Computed values

compound & space group & system & functional & remark & result \\
\hline
CuAl$_2$ intermetallic & I4/mcm, tetragonal & free-standing 0.99 nm thick (110) film, 9-layer slab, Al-terminated on both sides, outermost Al–Al interlayer spacing 1.35 Å before relaxation, transport along [001] at 300 K & r2SCAN & not checked against measurements & ballistic conductance per width G/W at -0.2 eV relative to the Fermi level 12.4 G₀/nm; ballistic conductance per width G/W at -0.1 eV relative to the Fermi level 11.6 G₀/nm; ballistic conductance per width G/W at +0.1 eV relative to the Fermi level 11.7 G₀/nm; ballistic conductance per width G/W at +0.2 eV relative to the Fermi level 10.7 G₀/nm \\
nickel silicide (NiSi) & Pnma, orthorhombic & H trapped at a vacancy of Si, H adjacent to 3 Ni & RPBE on rescaled r²SCAN geometries & not checked against measurements & interstitial H–vacancy binding energy without zero-point correction (positive = attractive) 1.12 eV; energy released when the vacancy captures an interstitial H atom (positive if exothermic, with r²SCAN zero-point correction) 1.11 eV \\
polar orthorhombic Hf$_{0.5}$Zr$_{0.5}$O$_2$ (space group 29) with cation-site Sb at 18.8% and compensating O vacancies on 4.69% of the O sublattice & - & unstressed, disorder represented by a single Hf$_{13}$Zr$_{13}$Sb$_6$O$_{61}$ quasirandom cell & r²SCAN+rVV10 & - & theoretical density 7.805 g/cm³; ω$_{eff}$ of the polar phonons 289 cm-1 \\
Si$_{52}$N$_{56}$H$_{16}$ model of Si-rich a-SiN:H with 13% hydrogen content & - & reaction Si-H + HF → Si-F + H2 of one molecule with one Si-H bond, attack at Si bearing 1 H and 3 N, leaving H attached to 1 Si, one 1.48 Å bond chosen as representative & rev-vdW-DF2 on r²SCAN+rVV10 geometries & barely checked against measurements; the glass is a bond-switching model; probably about 0.2 eV too low, to judge by coupled cluster on molecules & barrier height ΔE‡ relative to the infinitely separated molecule and glass 1.18 eV; ΔE‡ relative to the molecule's lowest minimum beside the bond 1.59 eV \\
bare Mo(110) & - & TaCl5 adsorbed on a full inhibitor layer of butanethiol (bound by BuSH → C4H9S* + ½ H2; 5.9 per nm²), less one molecule per cell,, 1.54 nm² cell & transition-state theory on r²SCAN+rVV10 & not checked against measurements; the adsorbed precursor is ionized, so this holds only at about one per cell; with estimated vibrations & Arrhenius activation energy E$_a$,des for desorption of the intact molecule, T = 400 °C 0.62 eV; log10 of the pre-exponential for desorption of the adsorbed molecule without reaction, in s⁻¹, at 400 °C 16.7; log10 of the rate constant for non-dissociative desorption in s⁻¹ at 250 °C 10.7; log10 of the rate constant for non-dissociative desorption in s⁻¹ at 400 °C 12.1; log10 of the rate constant for non-dissociative desorption in s⁻¹ at 550 °C 12.9 \\
HfF$_4$(100) with one added HfF$_4$ unit & - & reaction Hf* + F* + SiCl4(g) → HfCl* + SiFCl3(g) at the added Hf atom (originally bonded to 6 F), 1.52 nm² supercell & rev-vdW-DF2//r²SCAN+rVV10 & not checked against measurements & energy change on ligand uptake -0.21 eV \\
the gas-phase dissociative ionization e⁻ + W(SiMe3)F5 → W(SiMe3)F4 + F⁺ + 2 e⁻ & - & - & ωB97M-V//ωB97X-D3(BJ) & not checked against measurements & thermodynamic threshold (T = 0 K) 21.66 eV \\
methylated amorphous SiO2 (a model of SiOCH), with 2.8 Si-CH3 and 1.4 OH per nm² & - & reaction aniline → NHPh* + H* (by N-H scission, opening one of the surface's Si-O bonds), 1.45 nm² cell & r²SCAN+rVV10 & one patch of a glass that a learned potential made; the slab may have a lower form & H-O distance of the bond formed in the reaction, in the product geometry 0.97 Å; N-Si distance of the bond formed in the reaction, in the product geometry 1.70 Å \\
hafnium oxide (HfO$_2$) & P4$_2$/nmc, tetragonal & B$_{\mathrm{i}}$ defect & r2SCAN & this charge state isn't settled & B–O nearest-neighbour bond length for charge +3 1.48 Å; B–O nearest-neighbour bond length for charge -3 1.46 Å \\
gas-phase reaction Al(N(CH3)2)2(hfac) → AlH(N(CH3)2)(hfac) + CH3NCH2 & - & hfac: hexafluoroacetylacetonate & transition-state theory on ωB97M(2)//PBE0-D3(BJ) with Lindemann falloff & the same calculation in ωB97M-V missed its lab check on main-group rates & log10 of the pressure-dependent rate constant in s⁻¹ at 300 °C and 100 Pa of N$_2$ -7.6 \\
2H-MoS$_2$ & P6$_3$/mmc, hexagonal & O$_{\mathrm{S}}$-W$_{\mathrm{Mo}}$ associate, 2H polytype, at the measured lattice, charge 0, Cs symmetry, local vibrational mode: the 3rd highest of 3 & RPBE & may lie within the host's longitudinal optical band & harmonic vibrational wavenumber 466 cm-1 \\
amorphous indium-gallium oxide (1:5 In:Ga) & - & O atom (bonded to 1 In and 2 Ga; 3.63 Å from the defect) at interstitial H (charge -1; as a hydroxyl; nearest metals Ga at 2.3 Å, Ga at 2.4 Å, In at 2.6 Å, Ga at 2.8 Å and Ga at 3.0 Å) & HSE06 on r²SCAN geometries & such values missed their lab check; a learned potential made the glass; metals trap two of the electrons, and in HSE06 such forms are almost never as stable as charge +1 & ¹⁷O quadrupole coupling constant (C_Q) 6.53 MHz \\